F on O's site in amorphous InGaZnO4 of low density (5.24 g/cm³), at an O site originally bonded to Zn at 2.00 Å, In at 2.04 Å, In at 2.05 Å / r²SCAN (remark: a learned potential made the glass; not checked against measurements; one site in one model) / energy change on filling the oxygen vacancy from ½F2 (charge 0 before and +1 after, Fermi level at the conduction band edge, negative if favourable) -4.28 eV / energy change on filling the oxygen vacancy from ½F2 (charge +2 before and +1 after, Fermi level at the conduction band edge, negative if favourable) -4.10 eV